Q: What does DFT (PBEsol) give for rhombohedral NiAg in #166?
A: The average Fermi velocity is 3.161 10⁵ m/s and the largest single-site spin moment (m<sub>max</sub>) is 0.244 μ_B.

Task: estimate the DFT-LDA result for tetragonal TiCoCuNi in #99 (with the lattice vectors of TiCoCuAl) (remark: doubtful).
Answer: average Fermi velocity 1.876 10⁵ m/s

Q: What does r2SCAN+rVV10 give for trigonal TiMoN<sub>2</sub> in #164?
A: The average Fermi velocity is 3.698 10⁵ m/s.

Q: What does r2SCAN meta-GGA give for rhombohedral AuGaOTe in #160 (P = 2 GPa) (remark: doubtful)?
A: The average Fermi velocity is 10.03 10⁵ m/s.